compound	system	theory	remark	result
bare Co(0001)	surface Co atom (bonded to 9 Co, and to Cl of the adsorbate; level with the adsorbate-free surface's top heavy atom; one of 6 alike) beside reacted GaCl3 (split into ClGa (on Co) and 2 × Cl (on Co)), coverage 1.19 per nm²	RPBE ΔSCF on r²SCAN+rVV10 geometries	its lab check passed, but had no case like this; other products may be lower; about the mean of a spin-split line	cobalt 2p3/2 core-electron binding energy shift (ΔCEBE) from the same level in the substrate -0.24 eV
bare CoSi2(111), ending in a Si-Co-Si trilayer	surface Co atom (bonded to 7 Si, and to In of the adsorbate; 0.6 Å below the adsorbate-free surface's top heavy atom; one of 3 alike) beside reacted InMe3 (split into CH3In (on Co and Si), CH3 (on Co and Si) and CH3 (on Si)), coverage 0.91 per nm²	r²SCAN ΔSCF on r²SCAN+rVV10 geometries	its lab check passed, but had no case like this; other products may be lower	cobalt 2p3/2 core-electron binding energy shift (ΔCEBE) from the same level in the substrate -0.21 eV; ΔBE_initial(Co 2p3/2) vs. substrate peak -0.08 eV; relaxation contribution to the Co 2p3/2 chemical shift with respect to the substrate peak -0.13 eV